Computed values

formula	space group	case	measured	method	result
Al3PAs2	P3m1, trigonal	+2.4% biaxial strain in the (0001) plane	-	GFN1-xTB (tight binding)	average volume per atom 22.2 Å^3/atom
Rb2SeO2F4	I4/mmm, tetragonal	-	-	DFT (PBEsol)	formation energy from the elements -1.89 eV atom⁻¹
Bi2SeTe2	C2/m, monoclinic	-	-	optB88-vdW	average volume per atom 34.7 Å^3/atom
α-CuInSe2	-	-	formation enthalpy -0.52 eV/atom	PET-OMat-S (machine-learned potential)	formation energy from the elements -0.44 eV atom⁻¹